Simulation summary

| Compound | Symmetry | Case | Method | Remark | Result |
|---|---|---|---|---|---|
| ordered Al₀.₅In₁.₅O₃ | R3, no. 146 | - | PBE | doubtful | hole mass (harmonic mean over directions) 1.761 m_e |
| Zr₂CN(110) surface | P4/mmm, no. 123 | slab thickness = 4.6 Å | LDA | - | work function 2.91 eV |
| GaTe | - | neutral Ga antisite on the Te site (GaTe) in a sheet, 36-atom simulation cell | r2SCAN | doubtful | net spin moment of the cell 1 μB |
| NiCuSi | F-43m | neutral Si vacancy, 24-atom cell | vdW-DF | - | density of states within about 0.4 eV of the Fermi level 0.530 states/eV per atom |
| ordered CdS₀.₅Se₀.₅ | P3m1, no. 156 | - | PBE0@PBE | - | computed band gap 2.36 eV |
| NaPd₃ | I4/mmm, no. 139 | - | PBEsol | - | lattice constant a 3.939 Å; lattice constant c 7.909 Å; density 9.261 g/cm³; mean distance to the nearest neighbour 2.786 Å; shortest distance between two atoms 2.786 Å |
| NiPtGeSi(100) surface | Pmn2₁, no. 31 | slab thickness = 5.3 Å | PBEsol | - | work function 4.73 eV |
| SiO₂ | - | (001)-cut slab, ~9 Å thick, outermost O replaced by S | PBE0@PBE | - | ionization potential 8.30 eV |